Simulation summary

formula	case	functional	remark	C 1s BE (vs. E_vac of the adsorbate-free surface, one-point calibration to experiment) [eV]
dried a-SiO₂ with strained, exposed Si atoms and 1.4 free OH groups per nm²	C atom (bonded to 2 H and 2 C) of intact adsorbed EtCOOH, coverage 0.69 per nm²	r2SCAN ΔSCF on r2SCAN+rVV10 geometries	its lab check passed, but had no case like this; one small patch, and a learned potential made the glass; the surface is metastable, as it has a lower form; at best metastable, as a reacted form is lower	292.05